First-principles data

one-shot HSE06 on r2SCAN+rVV10 orbitals and geometries run on a free-standing (101) film of 8 cation layers cut from non-polar orthorhombic (Pbcn) Hf0.5Zr0.5O2, indexed on a 4.9 × 5.7 × 5.2 Å cell, Hf and Zr in alternate planes, with 2 H2O taken up on each face per 41 Å² cell (remark: not checked against measurements) finished: bulk energy of the parent phase with respect to monoclinic P21/c bulk = 82.2 meV per cation
PBEsol on r2SCAN+rVV10 geometries run on a free-standing (100) film of 6 cation layers cut from cubic (Fm-3m) HfO2, with 1 H2O taken up on each face per 25 Å² cell (remark: not checked against measurements) finished: bulk energy of the parent phase with respect to monoclinic P21/c bulk = 203.4 meV per cation
r2SCAN+rVV10 run on vacuum-separated ZrO2 (100) slab containing 6 cation planes and constructed from the cubic structure (space group Fm-3m), surface loading of 2 H2O for every 26 Å² of each face (remark: not checked against measurements) finished: bulk energy of the parent phase with respect to monoclinic P21/c bulk = 138.1 meV per cation